Task: estimate the GGA-PBE result for calcium hexaboride (CaB6) in Pm-3m.
Answer: enthalpy of formation -0.41 eV atom⁻¹
Experiment gives it a formation enthalpy of -28.6 kcal/mol (298 K).

Q: What does GGA-PBEsol give for CrB-type niobium monoboride in Cmcm (+1% strain along the [010] axis, no transverse cell relaxation)?
A: The mean nearest-neighbor separation is 2.138 Å, the minimum first-shell coordination distance d_min of B is 1.876 Å and the longest B–neighbour distance in the first coordination sphere is 1.876 Å.